First-principles data

O3-NaScO2 [#166], T = 600 K | DFT-r2SCAN | 50% thermal conductivity accumulation frequency: 141 cm^-1 | 90% thermal conductivity accumulation frequency: 347 cm^-1
ZrTiN2 [P4/mmm], at 600 K | DFT-r2SCAN | 50% thermal conductivity accumulation frequency: 118 cm^-1 | 90% thermal conductivity accumulation frequency: 223 cm^-1
MgHfN2 [#62], T = 600 K | DFT-r2SCAN | 50% thermal conductivity accumulation frequency: 61 cm^-1 | 90% thermal conductivity accumulation frequency: 141 cm^-1
Sr2CdWO6 [P21/c], at 300 K | DFT-r2SCAN | 50% thermal conductivity accumulation frequency: 57 cm^-1 | 90% thermal conductivity accumulation frequency: 159 cm^-1
cobalt(III) oxide [#61], T = 600 K | r2SCAN+U | 50% thermal conductivity accumulation frequency: 135 cm^-1 | 90% thermal conductivity accumulation frequency: 248 cm^-1
CaAsP2 [#2], T = 600 K | DFT-r2SCAN | 50% thermal conductivity accumulation frequency: 56 cm^-1 | 90% thermal conductivity accumulation frequency: 137 cm^-1
Zr2Pt2AlSb [#122], T = 600 K | DFT-r2SCAN | 50% thermal conductivity accumulation frequency: 51 cm^-1 | 90% thermal conductivity accumulation frequency: 107 cm^-1
Ca4AsPO [#107], T = 300 K | DFT-r2SCAN | 50% thermal conductivity accumulation frequency: 55 cm^-1 | 90% thermal conductivity accumulation frequency: 320 cm^-1